DFT results

crystal & symmetry & system & functional & remark & result \\
\hline
rhombohedral BiFeO3 & R3c & As substituting for O, 1 in 18 & DFT (PBEsol) & - & total spin moment per cell 1 Bohr magnetons; largest local magnetic moment (spin contribution) 3.525 Bohr magnetons \\
CaTiF$_6$ & C2/m, #12 & Lu$_\text{Ca}$ defect, 1 out of 4 & WC & - & total spin moment per cell 1 Bohr magnetons; largest local magnetic moment (spin contribution) 0.315 Bohr magnetons \\
Co$_3$CdN & Pm-3m, #221 & O$_\text{N}$ defect, doped with 25% oxygen & HSE06 hybrid DFT & - & total spin moment per cell 15.67 Bohr magnetons; largest local magnetic moment (spin contribution) 1.415 Bohr magnetons \\
NaGaAs & C2/m, #12 & neutral V$_\text{Na}$ defect, 36-atom simulation cell & N12-SX & doubtful: the k-mesh, or the interpolation on it, may be too coarse & total spin moment per cell 1 Bohr magnetons; largest local magnetic moment (spin contribution) 0.047 Bohr magnetons \\
Mg$_3$ZnSn$_2$O$_8$ & Imm2, #44 & neutral Zn$_\text{Sn}$ defect, 28-atom simulation cell & r2SCAN meta-GGA & - & total spin moment per cell 2 Bohr magnetons; largest local magnetic moment (spin contribution) 0.330 Bohr magnetons \\
Ga$_3$AlP$_3$Sb & P3m1, #156 & Ni$_\text{Al}$ defect (next to 3 P and 1 Sb), 1 out of 6 & r2SCAN+rVV10 & doubtful: the moment doesn't fit the electron count, so bands are partly filled on this k-mesh & total spin moment per cell 1.75 Bohr magnetons; largest local magnetic moment (spin contribution) 1.050 Bohr magnetons \\
AgCu$_2$BiF$_8$ & I-4, #82 & neutral V$_\text{F}$ defect (site 1 of 2), 24-atom simulation cell & DFT-LDA & - & total spin moment per cell 3 Bohr magnetons; largest local magnetic moment (spin contribution) 0.550 Bohr magnetons \\
BaIrRhCu & R3m, #160 & neutral Cu$_\text{i}$ defect, 32-atom simulation cell & r2SCAN meta-GGA & doubtful & total spin moment per cell 6.684 Bohr magnetons \\
ordered Na$_{0.8}$Li$_{0.2}$I & Immm, #71 & neutral V$_\text{I}$ defect (site 1 of 3), 50-atom simulation cell & r2SCAN+D3(BJ)-ATM & - & total spin moment per cell 1 Bohr magnetons; largest local magnetic moment (spin contribution) 0.038 Bohr magnetons \\
NpSeO$_5$ & - & N$_\text{O}$ defect (site 3 of 3) in a sheet, doped with 5% nitrogen & DFT (PBEsol) & - & total spin moment per cell 3 Bohr magnetons; largest local magnetic moment (spin contribution) 0.760 Bohr magnetons \\
SrHfO$_3$ & Cmcm, #63 & Ir$_\text{Sr}$ defect (4-fold site), 1 out of 8 & DFT-LDA & - & total spin moment per cell 2.998 Bohr magnetons; largest local magnetic moment (spin contribution) 2.171 Bohr magnetons \\
RbAlSbH & R3m, #160 & neutral V$_\text{H}$ defect, 32-atom simulation cell & r2SCAN+D3(BJ)-ATM & - & total spin moment per cell 1 Bohr magnetons; largest local magnetic moment (spin contribution) 0.213 Bohr magnetons \\
ZrS$_2$ & - & Zr-site vanadium in a sheet, doped with 25% vanadium & DFT-LDA & - & total spin moment per cell 1 Bohr magnetons; largest local magnetic moment (spin contribution) 1.179 Bohr magnetons \\
TaNbO$_5$ & Cc, #9 & Re$_\text{Ta}$ defect, 1 out of 4 & AK13 & - & total spin moment per cell 2 Bohr magnetons \\
BaOsCoO6 & P312 & neutral H interstitial, 27-atom cell & DFT (PBEsol) & doubtful: the moment doesn't fit the electron count, so bands are partly filled on this k-mesh & total spin moment per cell 3.879 Bohr magnetons; largest local magnetic moment (spin contribution) 0.733 Bohr magnetons \\
Cs$_4$Fe$_2$O$_5$ & C2/c, #15 & Mg$_\text{Fe}$ defect, 1 out of 8 & r2SCAN+rVV10 & not the ground state & total spin moment per cell 34 Bohr magnetons; largest local magnetic moment (spin contribution) 3.731 Bohr magnetons \\